{"compound": "monoclinic BaBiO3", "space_group": "C2/m", "method": "PBEsol", "DOS near EF (about ±0.4 eV) [states/eV per atom]": 0.079}
{"compound": "TiSn₂Pt₂Se₁₀", "space_group": "C2/m, monoclinic", "method": "optPBE-vdW", "DOS near EF (about ±0.4 eV) [states/eV per atom]": 0.219}
{"compound": "BaAlGe", "space_group": "P63/mmc", "system": "neutral Ba interstitial, 48-atom cell", "method": "PBEsol", "DOS near EF (about ±0.4 eV) [states/eV per atom]": 0.433}
{"compound": "Ta₃TiVC₅", "space_group": "R3m, rhombohedral", "system": "substitutional Hf on the Ta site (site 3 of 3), 1 of 12 replaced", "method": "TM", "remark": "doubtful: it includes the strain energy of another functional's geometry", "substitutional energy [eV]": -0.75}